## Cl in place of N in the a-HfO2 stack between TiN(001) electrodes, interface 1, electrode-side interfacial plane, coordination 5 Ti, 8.6×10^13 cm^-2
PBEsol results
remark: one site in one model; only its sign was checked against measurements
shift of the electron barrier (positive if the effective work function rises): -0.03 eV